First-principles data

rev-vdW-DF2 predicts that Co2Cu2Ni (C2/m) (remark: doubtful: it includes the strain energy of another functional's geometry) has a ΔE_mix vs. I4/m Co4Ni and I4/m Cu4Ni of 96.53 meV per atom.